DFT results

Task: estimate the r2SCAN result for CaPdSr2 (space group Pnma, no. 62).
Answer: Ca NQCC (absolute value) 2.93 MHz, highest-frequency Ca NQR line 0.626 MHz, V_zz(Pd) -4.13 ×10²¹ V/m², (V_xx − V_yy)/V_zz at the Pd site 0.94, Pd NQCC (absolute value) 66.0 MHz and highest-frequency Pd NQR line 17.6 MHz

Task: estimate the r²SCAN+U result for GeNiO6Sb (space group P-31c, no. 163).
Answer: Bader volume averaged over Ni sites 9.0 Å^3, Bader volume averaged over Ge sites 6.1 Å^3, Bader volume averaged over Sb sites 9.0 Å^3 and Bader volume averaged over O sites 11.8 Å^3

Task: estimate the r2SCAN result for SmTlZn (space group P6_3/mmc, no. 194).
Answer: CIELAB lightness 74, CIE a* 4, b* coordinate in CIELAB colour space 1 and chroma in the CIE L*a*b* colour space 4

Task: estimate the r2SCAN result for YFe2Al2C (space group P4/mmm).
Answer: largest on-site spin moment (sphere-integrated) 1.84 μ_B and min E(other magnetic orders) − min E(altermagnetic orders) -61 meV per magnetic atom